Calculated properties

| crystal | case | method | remark | core-level Ge 3d5/2 binding energy (from the vacuum level of the adsorbate-free surface, calibrated to one measured line) [eV] | core-level Ge 3d5/2 binding-energy shift (relative to the substrate's own line) [eV] | initial-state part of the Ge 3d5/2 shift (relative to the substrate's own line) [eV] | final-state (screening) part of the Ge 3d5/2 shift (relative to the substrate's own line) [eV] |
|---|---|---|---|---|---|---|---|
| bare Ge(100) p(2×2) surface with tilted dimers | surface Ge atom (bonded to 3 Ge, and to Al of the adsorbate; 0.3 Å below the adsorbate-free surface's top heavy atom) beside reacted AlMe3 (split into C2H6Al (on Ge) and CH3 (on Ge)), θ = 0.78 nm⁻² | r²SCAN ΔSCF on r²SCAN+rVV10 geometries | its lab check passed, but had no case like this; a 3p hole stands in for the 3d one; other products may be lower | 33.59 | -0.21 | -0.25 | 0.04 |